Computed values

Formula, Space group, Case, Method, Remark, Result
pristine TiN(100), -, "one impact of a neutral 25 eV H atom, incident along the normal, on a line that passes 1.08 Å from N at the top and 1.12 Å from Ti 0.2 Å below the top, slab at 0 K, depths below the host's highest atom, negative above it", r²SCAN molecular dynamics, "the total energy wasn't well conserved; one trajectory, not a mean; leaves out the loss to the electrons, which may be larger", slab kinetic energy at 68.5 fs 7.87 eV
wurtzite AlN, -, "Sc incorporated on the Al sublattice paired with C incorporated on the N sublattice (ScAl–CN), charge 0, spin 1/2, about C3v symmetry, nucleus: Sc with 3 N at 2.04 to 2.05 Å and 1 C at 2.12 Å, part of the defect, 2.12 Å from the atom with the most spin", HSE06, -, spin-up minus spin-down electron count in the atom's Voronoi cell 0.137 electrons; s-orbital spin population in the atom's PAW sphere 0.025 electrons; integrated p spin density inside the atomic PAW sphere 0.033 electrons; atomic d spin population ρ_d (PAW sphere) 0.121 electrons
gaseous InMe(OH2), -, name: aqua(methyl)indium, G0W0@ωB97X-D3(BJ)//ωB97X-D3(BJ), -, "electron binding energy of occupied level 1, numbered downward from the highest with degenerate levels taken together 7.1 eV"
reaction TaF5* + H* -> TaF4* + HF* on aluminum-terminated Al3Ta(110) precovered with 17.2 H/nm², -, 1.4 nm² cell, RPBE//rev-vdW-DF2, "the surface itself rearranges; the barrier may be too high, as the path starts above the reactants' lowest state; the layer rearranges into a higher form than its reference, and a lower one may exist; the search may have missed a lower arrangement of the layer; may include a further rebuilding of the surface; only an estimate, as no saddle converged", ΔE‡ from the separately adsorbed reactants 4.36 eV
subsurface interstitial O under the N-terminated ε-TaN(10-11) surface, -, "1.2 O atoms/nm², most stable site up to 2.15 Å deep", rev-vdW-DF2, "metastable, as a structure with a displaced host atom lies lower", greatest distance moved by a host atom 0.25 Å; host strain energy E_strain 0.84 eV
hydroxylated bixbyite In2O3(111) surface with a bridging OH density of 3.4 nm⁻², -, "reaction O-SnBr3* + H2O → O-SnBr2(OH)* + HBr (co-reactant's ligand exchange; following O-H* + SnBr4 → O-SnBr3* + HBr; the grafted Sn is bonded to one O and one OH of the surface), 1.78 nm² cell", transition-state theory on RPBE//r²SCAN+rVV10, r2SCAN+rVV10 missed its lab check on barriers; a higher saddle may lie on the way; a lower path may exist; the barrier may be largely the molecule's release from another site, log10(k/s⁻¹) from the adsorbed state at 400 °C 4.9
β-Ga2O3, C2/m, "Zn on Ga's site next to interstitial Li, charge 0, on the Ga site with 6 O at 1.94 to 2.07 Å, atom: Li with 4 O at 1.81 to 2.11 Å, 1 Zn at 2.25 Å and 1 Ga at 2.33 Å, part of the defect", r²SCAN ΔSCF, "such values missed their lab check, which had only other elements", "Li 1s core-level binding energy shift relative to substitutional Li on the Ga site in charge state -2 1.33 eV; initial-state component of the Li 1s XPS chemical shift, referenced to lithium substituting for gallium in the -2 charge state 1.81 eV; final-state contribution to the Li 1s core-level shift relative to Li on the Ga site in charge state -2 -0.48 eV"
cubic Sc2O3, Ia-3, interstitial Co, G₀W₀@r²SCAN + r²SCAN relaxation energies, a lower state may be missing; less sure for a partly filled d or f shell; a charge may not be stable; an unsure finite-size correction; the carriers may be the host's own; the host's gap may be too narrow; not converged with the cell's size; not checked against measurements, (3+/4+) defect level above the top of the valence band -0.19 eV
"(Sr, W):HfO2, antipolar orthorhombic Pbca, Sr/(all cations) = 3.12%, W/(all cations) = 3.12%", -, "stress-free, one quasi-random Hf30SrWO64 cell", LDA, not checked against measurements, smallest of the three pseudocubic lattice parameters 4.962 Å; intermediate edge length of the pseudocubic cell 5.014 Å; longest pseudocubic lattice constant 5.184 Å
diamond cubic Si, -, "substitutional Sb atom paired with a substitutional N atom (SbSi–NSi), in its lowest form at each charge", r²SCAN, -, "defect relaxation volume for q = 0 -11.0 Å³; strain derivative of the formation energy in charge state 0 under tensile biaxial strain in the (001) plane 84 meV/%; strain derivative of the defect formation energy for uniaxial stress along [110] (tensile strain positive), charge state 0, minimum over defect orientations -36 meV/%; strain derivative of the defect formation energy for uniaxial stress along [110] (tensile strain positive), charge state 0, maximum over defect orientations 115 meV/%"
"initially adsorbate-free CoSi2(111) with an outermost Si-Co-Si trilayer, bearing 3.6 adsorbed Cl atoms per nm²", -, "reaction HCl(g) → Cl(surface) + 1/2 H2(g), 1.10 nm² cell", rev-vdW-DF2//r²SCAN+rVV10, not checked against measurements, average ΔE of reaction over the coverage range from zero to the present coverage -1.06 eV
AlSb, "F-43m, cubic", "S_Sb substitutional defect at a 30° Shockley partial with Sb core, Burgers vector 1/6⟨112⟩, line along ⟨110⟩, glide plane (111), core structure: glide set, with its core atoms paired along the line, one defect per 17.5 Å of line", r²SCAN, -, "shortest interatomic distance to S at the core in charge state -1 2.34 Å; Löwdin charge on S at the dislocation core in charge state -1 -0.34 e; distance r from the core center, most stable site, charge state -1 1.1 Å; percentage excess in Voronoi volume, in the pristine core, at its preferred site in charge state -1 8.3 %"
Pt migration along the Ti-terminated Rh(111)/TiN(111) coincidence interface, -, "matched at 16:13 surface cells, rotated by 13.9°, TiN strained by -0.4% and -0.4%", GGA-PBEsol, "the same calculation in r2SCAN missed its lab check; an idealized interface; metastable, as the host can rebuild around the defect", "segregation energy, E_seg, with respect to the most stable bulk site in Rh (negative for attraction) -0.33 eV"
Si2Cl6 adsorbate on the Ni/Si-terminated NiSi(111) surface carrying 1.9 C2H5C5H4 per nm², -, 1.54 nm² cell, rev-vdW-DF2, this method missed its lab check on clean surfaces, ΔE_ads (negative for stable adsorption) -0.61 eV
6-layer stack of BN in Ab Bc Ab Bc Ca Bc stacking, -, "sites lettered from the bottom, anions in capitals", optB86b-vdW, not checked against measurements, interplanar spacing across the van der Waals gap between layers 1 and 2 from the bottom 3.258 Å; interplanar spacing across the van der Waals gap between layers 2 and 3 from the bottom 3.246 Å; interplanar spacing across the van der Waals gap between layers 3 and 4 from the bottom 3.246 Å; interplanar spacing across the van der Waals gap between layers 4 and 5 from the bottom 3.249 Å; interplanar spacing across the van der Waals gap between layers 5 and 6 from the bottom 3.258 Å
gas-phase dissociative electron attachment e⁻ + SiMe2F(NHSiMe3) → SiMeF(NHSiMe3)⁻ + CH3, -, -, CCSD(T)//ωB97X-D3(BJ), not checked against measurements, thermochemical threshold at 0 K 2.69 eV
single Co adatom on the Mo(110) surface whose outermost layer is one-quarter Pb, -, -, transition-state theory on r²SCAN+rVV10, "not checked against measurements; the adatom is metastable, as it's lower once it enters or rearranges the surface; a lower route may have been missed; the added element's arrangement is assumed; the prefactor is assumed, and may be tenfold off", exchange rate per path with a surface atom at 25 °C 8.3e-14 s⁻¹; exchange rate per path with a surface atom at 100 °C 1.2e-08 s⁻¹; exchange rate per path with a surface atom at 250 °C 0.0091 s⁻¹; exchange rate per path with a surface atom at 400 °C 16 s⁻¹
bare GaAs(110), -, "Si atom (bonded to 4 O) of intact adsorbed Si(OEt)4, coverage 0.74 per nm²", PBEsol ΔSCF on r²SCAN+rVV10 geometries, not checked against measurements, core-level Si 2p3/2 binding-energy shift (relative to Si bonded to 4 O in gaseous Si(OEt)4) 0.69 eV
a shorted capacitor of wurtzite Al0.67Sc0.33N (0001) between Rh(111) electrodes, -, "8 cation planes thick, ordered alloy with zigzag chains of the rarer cation, fcc Rh strained to fit the film, abrupt single-domain model, polarized from bottom to top, with one N moved from the film's outermost layer into the electrode at the bottom interface, one per 83 Å², neutral cell, planes counted from the interface that the polarization points away from", r²SCAN+rVV10, not checked against measurements, local density of states at the Fermi energy in cation plane 1 0.032 per eV per cation; local density of states at the Fermi energy in cation plane 2 0.0046 per eV per cation; local density of states at the Fermi energy in cation plane 3 0.00051 per eV per cation; local density of states at the Fermi energy in cation plane 4 0.00011 per eV per cation; local density of states at the Fermi energy in cation plane 5 0.00030 per eV per cation; local density of states at the Fermi energy in cation plane 6 0.0013 per eV per cation
reaction of TiF4 with CH3SH to form Ti(CH3S)F3 and HF in the gas phase, -, -, ωB97M-V//ωB97X-D3(BJ), -, Eckart transmission coefficient for the highest-energy transition state at 100 °C 1; Eckart transmission coefficient for the highest-energy transition state at 200 °C 1; Eckart transmission coefficient for the highest-energy transition state at 300 °C 1; Eckart transmission coefficient for the highest-energy transition state at 400 °C 1
"elementary step AlH(CH3)2I(ads) + Cu(ads) → AlH(CH3)I(ads) + Cu(CH3)(ads) on η2-CuAl(001) (Al/Cu termination, axes b < c < a)", -, -, harmonic transition-state theory on RPBE//rev-vdW-DF2, -, "log10 of the forward reaction rate per site in s⁻¹ at unit coverages and 200 °C 4.1; log10 of the forward reaction rate per site in s⁻¹ at unit coverages and 300 °C 5.4; log10 of the forward reaction rate per site in s⁻¹ at unit coverages and 400 °C 6.4; lg(k_rev/s⁻¹) at 300 °C, site-normalised, unit coverages 2.6"
protonolysis reaction Co(CH2CHCH2)(CO)3 + (CH3)2NNH2 → Co(CH3N(CH3)NH)(CO)3 + CH3CHCH2 in the gas phase, -, -, transition-state theory with Eckart tunneling on PBE0-D3(BJ)//ωB97X-D3(BJ), the same calculation in ωB97M-V missed its lab check on rates, "log10 rate constant (cm3 molecule-1 s-1, 100 °C, high-P limit) -26.9; log10 rate constant (cm3 molecule-1 s-1, 200 °C, high-P limit) -24.7; log10 rate constant (cm3 molecule-1 s-1, 300 °C, high-P limit) -23.2; log10 rate constant (cm3 molecule-1 s-1, 400 °C, high-P limit) -22.1"
zinc-blende InP, F-43m, "interstitial P, charge +3, atom: In with 4 P at 2.54 to 2.83 Å, 5.2 Å from the defect", r²SCAN ΔSCF, "such values missed their lab check, which had only other elements; one k-point can split like atoms by about 0.3 eV", initial-state In 3d binding-energy shift with respect to the pristine crystal 0.87 eV
IrAl, Pm-3m, Sc on Ir's site, optB86b-vdW on r²SCAN geometries, not checked against measurements; may not be converged with the cell's size, solution energy of Sc relative to bulk Sc and bulk Ir 1.57 eV
"fluorinated anatase TiO2(001), with 4.7 terminal F per nm², after replacing 4.7 O per nm² by 2 F each", -, 1.28 nm² cell, rev-vdW-DF2//r²SCAN+rVV10, "a rebuilt layer, which a real surface needn't reach", surface-modification-induced change in vacuum level relative to the electrostatic potential at the slab center 0.56 eV
NbC, "Fm-3m, cubic", "Cl interstitial defect (Cl_i), most stable site, Cl taken from HCl with release of H2", RPBE on rescaled r²SCAN geometries, "not checked against measurements; the defect's cell may have distorted, which slightly raises its energy; the small cell strains the interstitial, raising its energy", energy of solution ΔE_sol (ZPE not included) 7.89 eV; ZPE-corrected solution energy (ZPE from r2SCAN) 7.90 eV
substitutional Au on the Zr site in amorphous Cu50Zr50, -, mean over sites, PBEsol on r²SCAN geometries, not checked against measurements; a learned potential made the glass; only 1 site gave a value, E_sub with μ_Au and μ_Zr set to the bulk elements -0.50 eV
"aqueous cleavage of the Ge-Ge bond of GeH2-Ge on an edge of a ten-atom cage cut from germanium and capped with H, as on a (100) face (a cluster model of germanium) by water", -, "3 further explicit waters, in pure water, direct path with no adduct", LC-ωPBE-D3(BJ)/SMD//B3LYP-D4, this method missed its lab check, "free energy of the pre-reaction complex with respect to the isolated reactants at 25 °C 14.3 kJ/mol; relative Gibbs free energy of INT1 vs. separated reactants (bond cleaved, new group bound to the central atom, 25 °C) 171.8 kJ/mol; relative free energy of the bond-cleaved second intermediate bearing a new group on its center (25 °C, sum of isolated reactants set to zero) 163.5 kJ/mol; G_rel of the 3rd TS (H transfer, T = 25 °C, zero at separated reactants) 159.4 kJ/mol; ΔG of the product complex vs. separated reactants (25 °C) 53.7 kJ/mol"
"thermal ALD of Ni2Al3 on Al-terminated Ni2Al3(10-11) from Ni(PF3)4, then Al(N(CH3)2)3, then H2", -, "doses: 10 Pa for 2 s then 100 Pa for 10 s then 100 Pa for 10 s, with 5 s purges", a mean-field microkinetic model on rev-vdW-DF2 (worse than guessing on published processes), "this model missed its lab check; the cycles deposit an excess of the co-reactant's metal, with solid C favoured", "net GPC (Al, 400 °C) 7.5 atoms/nm²; net GPC (Ni, 400 °C) 0.00 atoms/nm²"
parallel bilayer of CdI2-type CaBr2 in AbC CaB stacking, -, "sites lettered from the bottom, anions in capitals", r²SCAN+rVV10, not checked against measurements, stacking energy relative to AbC AbC 60.97 meV per unit cell; interlayer gap Δz between the interfacial atomic planes 3.897 Å
Ni, Fm-3m, "open step along [11-2] on the (111) surface, unreconstructed, one layer high, from the vicinal (354) surface with terraces 9.8 Å wide", GGA-PBEsol, the same calculation in r2SCAN+rVV10 missed its lab check, E_step per period along the step 854 meV; step energy per unit length 201.4 meV/Å
ordered Hf0.5Zr0.5O2, "Pc, monoclinic", "Ti incorporated on the Hf sublattice paired with La incorporated on the Zr sublattice (TiHf–LaZr), an ordered alloy, in its lowest form at each charge", HSE06, the supercell may bias an open shell's anisotropy; not checked against measurements, "gradient of formation energy against tensile biaxial strain, (001) plane, charge -2, p-type limit (E_F at VBM) -215 meV/%; ∂E_form/∂ε for [100] uniaxial loading with free lateral relaxation, tensile strain positive, charge -2, Fermi energy at the VBM -27 meV/%"